First-principles data

optB88-vdW on rev-vdW-DF2 geometries predicts that an ordered monolayer of the carboxylic acid C11H5F17O2 (R-COOH → RCOO* + H*, R = 1H,1H,2H,2H-perfluorodecyl, H* on a surface anion) on clean monoclinic ZrO$_2$(001) (2.48 molecules/nm², 2 per cell) (remark: not checked against measurements; the surface may rebuild to a lower form; includes a rearrangement of the surface) has a reaction energy per molecule (from the uncoated surface and the gas, negative if favourable) of -3.63 eV.
optB88-vdW on rev-vdW-DF2 geometries gives an ordered monolayer of the carboxylic acid C5H10O2 (R-COOH → RCOO* + H*, R = butyl, H* on a surface anion) on bare tetragonal SrTiO3(001), SrO-ended (4.95 molecules/nm², 3 per cell) (remark: not checked against measurements) a reaction energy per molecule (from the uncoated surface and the gas, negative if favourable) of -2.50 eV.
BEEF-vdW on rev-vdW-DF2 geometries predicts that an ordered monolayer of the thiol C7H8S (R-SH → RS* + H*, R = benzyl, H* on a surface anion) on bare AlN(10-10) (3.24 molecules per nm², 1 per cell) (remark: not checked against measurements) has a reaction energy per molecule (from the uncoated surface and the gas, negative if favourable) of -3.14 eV.
optB88-vdW on rev-vdW-DF2 geometries gives an ordered monolayer of the carboxylic acid C13H10O2 (R-COOH → RCOO* + ½ H2, R = biphenyl-4-yl) on bare Ir(111) (4.49 molecules per nm², 2 per cell) (remark: not checked against measurements; a thicker slab probably binds a little more strongly) a reaction energy per molecule (from the uncoated surface and the gas, negative if favourable) of -1.73 eV.
BEEF-vdW on rev-vdW-DF2 geometries predicts that an ordered monolayer of the carboxylic acid C7H6O2 (R-COOH → RCOO* + H*, R = phenyl, H* on a surface anion) on bare α-Al2O3(1-102) (2.74 molecules per nm², 2 per cell) (remark: not checked against measurements) has a reaction energy per molecule (from the uncoated surface and the gas, negative if favourable) of -2.78 eV.
r2SCAN+rVV10 on rev-vdW-DF2 geometries gives an ordered monolayer of the phosphonic acid C2H7O3P (R-PO(OH)2 → RPO3H* + ½ H2, R = ethyl) on bare Ag(111) (3.97 molecules per nm², 2 per cell) (remark: not checked against measurements) a reaction energy per molecule (from the uncoated surface and the gas, negative if favourable) of -1.52 eV and a work function of the uncoated surface of 4.55 eV.